Computed values

At the DFT (r2SCAN) level, Mg14NiZn (space group P-6m2) shows an ε2^inter(3 eV) of 4.0 and an ε2^inter(5 eV) of 0.86. According to DFT (r2SCAN), MgAu2In (space group P2/m, #10) has an ε2^inter(0.5 eV) of 48, an ε2^inter(0.75 eV) of 50, an ε2^inter(1 eV) of 59, an ε2^inter(1.25 eV) of 39, an ε2^inter(1.5 eV) of 38 and an ε2^inter(2 eV) of 20. According to DFT (r2SCAN), Sr2ZnAl (space group Amm2) has an ε2^inter(0.5 eV) of 41, an ε2^inter(0.75 eV) of 20, an ε2^inter(1 eV) of 16, an ε2^inter(1.25 eV) of 17, an ε2^inter(1.5 eV) of 17 and an ε2^inter(2 eV) of 9.3. According to DFT (r2SCAN), BaHg2Tl2 (space group P42/mnm, #136) has an ε2^inter(0.5 eV) of 73, an ε2^inter(0.75 eV) of 52, an ε2^inter(1 eV) of 40, an ε2^inter(1.25 eV) of 38, an ε2^inter(1.5 eV) of 33 and an ε2^inter(2 eV) of 24. At the DFT (r2SCAN) level, WRuIr2 (space group Ama2) shows an ε2^inter(3 eV) of 39 and an ε2^inter(5 eV) of 14. At the DFT (r2SCAN) level, Co2Ni2Ir (space group C2/m) shows an ε2^inter(0.5 eV) of 121, an ε2^inter(0.75 eV) of 73, an ε2^inter(1 eV) of 55, an ε2^inter(1.25 eV) of 46, an ε2^inter(1.5 eV) of 35 and an ε2^inter(2 eV) of 27. According to DFT (r2SCAN), SrScMgPt2 (space group I-4m2, #119) has an ε2^inter(0.5 eV) of 42, an ε2^inter(0.75 eV) of 31, an ε2^inter(1 eV) of 24, an ε2^inter(1.25 eV) of 19, an ε2^inter(1.5 eV) of 17 and an ε2^inter(2 eV) of 12. At the DFT (r2SCAN) level, Pd9Te4 (space group P21/c) shows an ε2^inter(0.5 eV) of 85, an ε2^inter(0.75 eV) of 63, an ε2^inter(1 eV) of 49, an ε2^inter(1.25 eV) of 39, an ε2^inter(1.5 eV) of 28 and an ε2^inter(2 eV) of 16. At the DFT (r2SCAN) level, Y5Pd4Au (space group P4/mmm, #123) shows an ε2^inter(0.5 eV) of 26, an ε2^inter(0.75 eV) of 9.8, an ε2^inter(1 eV) of 7.1, an ε2^inter(1.25 eV) of 10, an ε2^inter(1.5 eV) of 11 and an ε2^inter(2 eV) of 6.1. At the DFT (r2SCAN) level, La2AuGa10 (space group I4/mmm) shows an ε2^inter(0.5 eV) of 95, an ε2^inter(0.75 eV) of 46, an ε2^inter(1 eV) of 34, an ε2^inter(1.25 eV) of 36, an ε2^inter(1.5 eV) of 34 and an ε2^inter(2 eV) of 29. According to DFT (r2SCAN), Pd2Pt3Ga (space group C2/m, #12) has an ε2^inter(3 eV) of 11 and an ε2^inter(5 eV) of 5.7. According to DFT (r2SCAN), Ta2Ni3B2 (space group Cmmm, #65) has an ε2^inter(3 eV) of 17 and an ε2^inter(5 eV) of 9.1. At the DFT (r2SCAN) level, LaAuAl2 (space group Cmcm, #63) shows an ε2^inter(3 eV) of 14 and an ε2^inter(5 eV) of 7.6. According to DFT (r2SCAN), Cu2SnSiAs4 (space group I-4, #82) has an ε2^inter(3 eV) of 8.6 and an ε2^inter(5 eV) of 9.6. According to DFT (r2SCAN), Ba2Pt6GaSn (space group C2/m, #12) has an ε2^inter(0.5 eV) of 50, an ε2^inter(0.75 eV) of 35, an ε2^inter(1 eV) of 23, an ε2^inter(1.25 eV) of 22, an ε2^inter(1.5 eV) of 21 and an ε2^inter(2 eV) of 20. At the DFT (r2SCAN) level, BaCaCuGeSi2 (space group Fmmm, #69) shows an ε2^inter(0.5 eV) of 8.5, an ε2^inter(0.75 eV) of 8.5, an ε2^inter(1 eV) of 16, an ε2^inter(1.25 eV) of 13, an ε2^inter(1.5 eV) of 13 and an ε2^inter(2 eV) of 14. According to DFT (r2SCAN), HfTaIr2 (space group P4/mmm, #123) has an ε2^inter(0.5 eV) of 64, an ε2^inter(0.75 eV) of 27, an ε2^inter(1 eV) of 11, an ε2^inter(1.25 eV) of 9.8, an ε2^inter(1.5 eV) of 12 and an ε2^inter(2 eV) of 16. According to DFT (r2SCAN), Pd3Cu2B (space group Cmmm) has an ε2^inter(3 eV) of 9.1 and an ε2^inter(5 eV) of 5.2. According to DFT (r2SCAN), ScHfAu (space group C2/m, #12) has an ε2^inter(3 eV) of 12 and an ε2^inter(5 eV) of 6.6. According to r²SCAN+rVV10, BaAgBi (space group P-6m2) has an ε2^inter(3 eV) of 11 and an ε2^inter(5 eV) of 4.7. According to DFT (r2SCAN), Sc5Ru4In (space group P4/mmm, #123) has an ε2^inter(3 eV) of 15 and an ε2^inter(5 eV) of 12. According to DFT (r2SCAN), bcc Nb has an ε2^inter(0.5 eV) of 4.0, an ε2^inter(0.75 eV) of 4.3, an ε2^inter(1 eV) of 6.8, an ε2^inter(1.25 eV) of 11, an ε2^inter(1.5 eV) of 14 and an ε2^inter(2 eV) of 18. At the DFT (r2SCAN) level, ScZrAl4 (space group F-43m, #216) shows an ε2^inter(3 eV) of 15 and an ε2^inter(5 eV) of 9.4. At the DFT (r2SCAN) level, Ta2MoAu (space group P4/mmm, #123) shows an ε2^inter(3 eV) of 22 and an ε2^inter(5 eV) of 15.